Computed values

formula	symmetry	case	functional	remark	result
ThIrBi(110) slab	F-43m	12.0 Å thick layer	PBEsol	-	work function 3.58 eV
NiAgAl3	P3m1	-	PBEsol	-	density of states within about 0.4 eV of the Fermi level 0.222 states/eV per atom
Nb3Se4(0001) slab	P63/m	8.6 Å thick layer	MS0	doubtful: it includes the strain energy of another functional's geometry	surface energy 1.05 J/m2
Sc4InAl2N7	R-3m	-	MACE-MPA-0 (machine-learned potential)	-	formation energy -1.35 eV/atom